1. Sc$_{2}$Ir$_{3}$Ga in P-3m1: r²SCAN n(Ga 4p) per atom summed over filled states 2.4, barycentre of the filled part of the Ga 4p band referenced to the Fermi energy -4.32 eV
2. Ca2ZnAsP in Cmc21: r²SCAN m*$_{DOS}$ (electrons) 0.55 m_0, effective density of states in the conduction band at 300 K 1e+19 cm^-3, gap to the next-higher conduction band 0.79 eV, hole mass 0.51 m_0, hole density-of-states effective mass 0.66 m_0, effective density of states in the valence band at 300 K 1.4e+19 cm^-3
3. Fe$_{3}$Rh$_{2}$Pt$_{3}$ in Immm: r²SCAN density of states at the Fermi level with spin-orbit coupling 0.67 per eV per atom, cohesion energy calculated with SO coupling 5.20 eV per atom
4. Rb2ZrSiO5 in Pnma: r2SCAN shifted to the HSE06 gap a-axis refractive index at 589 nm 1.83, refractive index along the b axis at 589 nm 1.85, refractive index along the c axis at 589 nm 1.83
5. Ti$_{2}$FeCoPt$_{2}$Al$_{2}$ in P-4m2: r²SCAN heat of formation -0.82 eV per atom
6. TaZn in P4/mmm: r²SCAN heat of formation -0.04 eV per atom
7. ZnN$_{4}$H$_{8}$Cl$_{2}$ in C2/m: r2SCAN+rVV10 shear modulus μ 17.1 GPa, modulus of elasticity in tension 43.7 GPa, Poisson coefficient 0.28, mass density 2.42 g/cm^3, bulk modulus of elasticity 31.7 GPa, universal anisotropy index (5G_V/G$_{R}$ + K$_{V}$/K$_{R}$ − 6) 0.87
8. InTaO$_{4}$ in Pnc2: r²SCAN average net Bader charge per In atom 2.04 e, average net Bader charge per Ta atom 3.03 e, average net Bader charge per O atom -1.27 e
9. Co2VSi in Fm-3m: r²SCAN n(Co 3d) per atom summed over filled states 7.9, barycentre of the filled part of the Co 3d band referenced to the Fermi energy -2.91 eV, n(V 3d) per atom summed over filled states 4.0, barycentre of the filled part of the V 3d band referenced to the Fermi energy -2.75 eV, n(Si 3p) per atom summed over filled states 3.2, barycentre of the filled part of the Si 3p band referenced to the Fermi energy -5.10 eV
10. Y$_{2}$CuGaGe$_{2}$ in Pmm2: r²SCAN magnitude of e²qQ/h at the Ga site 8.61 MHz, Ga NQR frequency ν$_{NQR}$ (highest line) 4.37 MHz
11. NpOS in P4/nmm: r²SCAN average net Bader charge per Np atom 2.32 e, average net Bader charge per O atom -1.24 e, average net Bader charge per S atom -1.07 e
12. Ir$_{4}$Zn$_{5}$ in I4/mmm: r²SCAN ρλ along the worst axis 10.6 ×10⁻¹⁶ Ω m²